First-principles data

SevenNet-0 (machine-learned potential) predicts that Al-site Be (site 2 of 5) in trigonal Al2PAs (P-3m1, trigonal) (1 in 24) has a substitution energy of 0.94 eV. PBE predicts that Si-site Fe in hexagonal SiGe (P-6m2, hexagonal) (1 in 18) has a substitution energy of 2.03 eV. PET-OMat-S (machine-learned potential) gives Ga substituting for Be in BeF2 (P6222) (1 in 9) a substitution energy of 4.58 eV. PBEsol predicts that Ge-site Al in monoclinic Sn2GeSiO8 (P2, monoclinic) (1 in 4) has a substitution energy of -1.56 eV. PBEsol predicts that O substituting for N (next to 6 Zr) in Zr2NbN3 (P-3m1) (1 in 12) has a substitution energy of -1.35 eV. PBE predicts that Pt-site Au in tetragonal PtPd2NiSi2 (P-4m2, tetragonal) (1 in 4) (remark: doubtful: it includes the strain energy of another functional's geometry) has a substitution energy of 1.36 eV. r²SCAN predicts that Rb-site Ba in vacancy-ordered double perovskite Rb2SnBr6 (1 in 8) has a substitution energy of -1.84 eV. PET-OMat-S (machine-learned potential) predicts that Cr-site Fe in hexagonal Sr3CrN3 (P63/m, hexagonal) (1 in 4) has a substitution energy of 1.33 eV. PBE+D3(BJ) predicts that Se-site As in trigonal ZrHfS3Se (P3m1, trigonal) (1 in 4) has a substitution energy of 2.06 eV. PBE+D3(BJ) gives Bi substituting for Se in W2Mo2S7Se (P3m1) (1 in 4) a substitution energy of 2.12 eV. PET-OMat-S (machine-learned potential) predicts that Tl substituting for Hg (site 4 of 4) in CdHg4Se4Te (Imm2) (1 in 12) has a substitution energy of 0.03 eV. r²SCAN predicts that C-site B (next to 3 Si and 1 Ta) in trigonal TaWSi2C4 (P3m1, trigonal) (1 in 16) has a substitution energy of 1.28 eV.